First-principles data

DFT (PBEsol) predicts that ScP (P63/mmc) has a D(E) averaged from about 0.2 eV below to about 0.2 eV above EF of 0.176 states/eV per atom and an average band velocity magnitude at EF of 5.041 10⁵ m/s.

MGGAC gives Al₅Ni₃Pt₂ (C2/m) a D(E) averaged from about 0.2 eV below to about 0.2 eV above EF of 0.366 states/eV per atom.

DFT (PBEsol) gives Bi₅PbHg₂ (Cm) a D(E) averaged from about 0.2 eV below to about 0.2 eV above EF of 0.488 states/eV per atom.

hybrid DFT (HSE06) gives Pt₂PdTa₃ (P4/mmm) a D(E) averaged from about 0.2 eV below to about 0.2 eV above EF of 0.480 states/eV per atom.

DFT-LDA predicts that Co₃Ti₅ (P4/mmm) (at 9 GPa) has a D(E) averaged from about 0.2 eV below to about 0.2 eV above EF of 0.971 states/eV per atom.

DFT (PBEsol) gives Pd₂PtMn (P4/mmm) a D(E) averaged from about 0.2 eV below to about 0.2 eV above EF of 1.026 states/eV per atom, an average band velocity magnitude at EF of 3.255 10⁵ m/s, an electron spin polarization in an energy window around EF of 14.76 %, a polycrystalline shear modulus in the Voigt-Reuss-Hill approximation of 81.38 GPa, an E_Hill of 215.1 GPa and a stiffness matrix element C11 of 266.8 GPa.

DFT (PBEsol) gives W₂B₃ (Imm2) (-0.5% biaxial strain in the (100) plane) a D(E) averaged from about 0.2 eV below to about 0.2 eV above EF of 0.258 states/eV per atom, a strain energy of 1.098 meV atom⁻¹ and an average in-plane stress (σxx + σyy)/2 (tensile > 0) of -3.549 GPa.

DFT (PBEsol) predicts that PbZr₃C (Cmcm) (+1.6% biaxial strain in the (010) plane, other dimensions held) has a D(E) averaged from about 0.2 eV below to about 0.2 eV above EF of 0.508 states/eV per atom, a strain energy of 9.423 meV atom⁻¹ and an average in-plane stress (σxx + σyy)/2 (tensile > 0) of 4.900 GPa.

MS-B86bl gives Rh₃Ru₅ (Im3̄m) a D(E) averaged from about 0.2 eV below to about 0.2 eV above EF of 1.494 states/eV per atom, an electron spin polarization in an energy window around EF of -13.70 % and a largest on-site spin moment of 1.221 Bohr magnetons.

DFT (r2SCAN) gives Ir₃Ag₃Co₂ (Amm2) a D(E) averaged from about 0.2 eV below to about 0.2 eV above EF of 0.718 states/eV per atom, an electron spin polarization in an energy window around EF of -18.51 % and a largest on-site spin moment of 2.049 Bohr magnetons.

DFT (PBEsol) gives AlCdPd₂Sr (I4̄m2) a D(E) averaged from about 0.2 eV below to about 0.2 eV above EF of 0.439 states/eV per atom, a polycrystalline shear modulus in the Voigt-Reuss-Hill approximation of 20.55 GPa, an E_Hill of 56.68 GPa, a stiffness matrix element C11 of 95.76 GPa, a stiffness matrix element C12 of 56.65 GPa and a stiffness matrix element C13 of 74.55 GPa.

r²SCAN+rVV10 predicts that Mo₂Zr₂C₃ (R3̄m) has a D(E) averaged from about 0.2 eV below to about 0.2 eV above EF of 0.439 states/eV per atom.

DFT-LDA predicts that YPd5Al2 (I4/mmm) (at 20 GPa) has a D(E) averaged from about 0.2 eV below to about 0.2 eV above EF of 0.235 states/eV per atom.

DFT (r2SCAN) gives RhMo (Cmmm) a D(E) averaged from about 0.2 eV below to about 0.2 eV above EF of 0.862 states/eV per atom and an average band velocity magnitude at EF of 3.644 10⁵ m/s.

WC predicts that IrNb₄Ti₅ (P4/mmm) (on the lattice of Ti5Mo4Ir) has a D(E) averaged from about 0.2 eV below to about 0.2 eV above EF of 1.323 states/eV per atom.

DFT (PBEsol) gives Ag₃Cd (C2/m) a D(E) averaged from about 0.2 eV below to about 0.2 eV above EF of 0.248 states/eV per atom, an average band velocity magnitude at EF of 12.61 10⁵ m/s and a total energy with respect to the Pm3̄m structure of 9.04 meV atom⁻¹.